Calculated properties

Calculations on SrFeP2O7 (P21/c) with r2SCAN+U yield a volume per atom of 12.9 Å^3/atom. With r2SCAN+rVV10, we obtain for the (010) surface of InGa2S3 (Pnnm) a γ<sub>surf</sub> of 0.61 J/m^2. With PBEsol, we obtain for orthorhombic Zn<sub>7</sub>Pd<sub>6</sub> (Immm) an electrical resistivity of a square nanowire 8 nm wide at room temperature of 13.4 uOhm cm. With r2SCAN+rVV10, we obtain for orthorhombic Ga<sub>2</sub>TcGe (Cmce) a density of 7.11 g/cc, a cohesive energy (E<sub>coh</sub>) of 4.21 eV atom⁻¹ and an electronic DOS g(E<sub>F</sub>) of 0.198 per eV per atom. Calculations on orthorhombic Co<sub>3</sub>P(100) (Pnma) with r2SCAN yield a workfunction of 4.35 eV. Calculations on tetragonal Al<sub>4</sub>CuW<sub>2</sub>Si (P-4m2) with Meep, on r2SCAN yield an ER of the wire-grid polarizer (WGP) at 365 nm of 59.5 dB and a wire-grid transmission for the passed polarisation at 365 nm of 57 %. Calculations on orthorhombic ordered Bi<sub>2</sub>Se<sub>1.5</sub>S<sub>1.5</sub> (Pmc2<sub>1</sub>) with r2SCAN+rVV10 yield a density of 7.29 g/cc, a decomposition energy (negative if stable) of 11 meV atom⁻¹ and a cohesive energy (E<sub>coh</sub>) of 3.17 eV atom⁻¹. With r2SCAN, we obtain for monoclinic MgKPO<sub>4</sub> (P2<sub>1</sub>) a formation enthalpy of -2.72 eV atom⁻¹.